Simulation summary

r²SCAN gives Na2ThSb2 [P-3m1] (+1.5% shear strain between [1-100] and [11-20]) an energy difference ΔE with respect to the unstrained lattice of 0.549 meV atom⁻¹ and a τ_shear of 0.369 GPa.

optB88-vdW predicts that As3S4SbTe2 [Cm] (at the lattice parameters of SbGa3S4Te2) has a computed direct gap Eg,dir of 0.570 eV.

SCAN0 predicts that CrCsS7Sb2 [C2] (parallel spin alignment) has a net magnetization of 0.27 μB per atom.

r²SCAN predicts that BiSc4Se3 [Pmmm] has a cell parameter a of 3.950 Å, a lattice parameter b of 5.633 Å, a unit cell dimension c of 7.951 Å, a calculated density of 5.874 g/cm³, a ⟨dNN⟩ of 2.752 Å and a shortest Bi nearest-neighbour distance of 2.816 Å.